Calculated properties

- TiV3NiZn in I4/mmm: DFT (LDA) electronic DOS in a window of about ±0.4 eV centered on the Fermi energy 1.072 states/eV per atom
- IrSn in Cmcm: BEEF-vdW electronic DOS in a window of about ±0.4 eV centered on the Fermi energy 0.450 states/eV per atom